Calculated properties

* hexagonal TaN [P-6m2, #187], Os diffusion via vacancies, on Ta's site, paired with a vacancy of Ta: r²SCAN Bader charge of Os (in the lowest state) 0.55 e, magnetic moment of Os (in the lowest state) 0 μB, relaxation volume (in the lowest state) -2.9 Å³, shortest Os-N distance (in the lowest state) 1.94 Å